{"compound": "Ni substituting for Si at the coincidence interface of tetragonal WSi2(110) with Ti-terminated TiN(111)", "system": "most stable site, one solute atom per 0.71 nm², matched at 4:9 surface cells, rotated by 0.2°, TiN strained by 1.2% and 0.4%", "method": "r2SCAN", "remark": "an idealized interface, with no sites tried inside the TiN", "shortest Ni–Si interatomic distance involving the solute [Å]": 2.40, "shortest Ni–Ti interatomic distance involving the solute [Å]": 2.56, "shortest Ni–W interatomic distance involving the solute [Å]": 2.66, "Bader partial charge of the Ni impurity atom [e]": -0.59, "magnetic moment of the Ni solute (Hirshfeld) [Bohr magnetons]": 0.00, "atomic volume of the Ni solute (Voronoi) [Å³]": 13.8}